Simulation summary

Crystal & System & Functional & Remark & Log10 of the reverse rate constant in s⁻¹ (250 °C) \\
\hline
clean (110) facet of W & reaction Hf(NMe2)4 → C8H23HfN4* + H* (by C-H scission; Hf(NMe2)4 = tetrakis(dimethylamido)hafnium) at a full inhibitor layer of 1-hexyne (bound by BuCCH → C6H9* + ½ H2; 5.4 per nm²), less one molecule per cell,, 1.48 nm² cell, gas at 10 Pa & transition-state theory on optB88-vdW//r2SCAN+rVV10 & not checked against measurements; a product has no bond to the surface, and might desorb; with estimated vibrations & 4.0 \\